First-principles data

rhombohedral KScBi2O6 (space group R3, no. 146), R3 order with 25% unlike pairs
functional: HSE06
total energy with respect to the R3 configuration with 100% unlike-atom pairs: -33.87 meV atom⁻¹

NaLiTa2O6 (space group R3), R3 order with 46% unlike pairs
functional: HSE06
remark: doubtful: two programs disagree under PBEsol
total energy with respect to the R3 configuration with 100% unlike-atom pairs: 18.88 meV atom⁻¹

NaLu2NbO6 (space group R3), R3 order with 25% unlike pairs
functional: HSE06
total energy with respect to the R3 configuration with 100% unlike-atom pairs: 23.33 meV atom⁻¹

rhombohedral Na2ScInCl6 (space group R3, no. 146), R3 order with 38% unlike pairs
functional: PBEsol
total energy with respect to the R3 configuration with 100% unlike-atom pairs: 4.149 meV atom⁻¹

NiGaSi2O6 (space group R3), R3 order with 46% unlike pairs
functional: RPA@r²SCAN
remark: doubtful: a label or description may not fit the structure that was computed
total energy with respect to the R3 configuration with 100% unlike-atom pairs: -84.85 meV atom⁻¹

LiSc2BiO6 (space group R3), R3 order with 25% unlike pairs
functional: HSE06
total energy with respect to the R3 configuration with 100% unlike-atom pairs: -12.53 meV atom⁻¹

rhombohedral KYIn2Cl6 (space group R3, no. 146), R3 order with 40% unlike pairs
functional: PBEsol
remark: doubtful: a label or description may not fit the structure that was computed
total energy with respect to the R3 configuration with 100% unlike-atom pairs: 4.905 meV atom⁻¹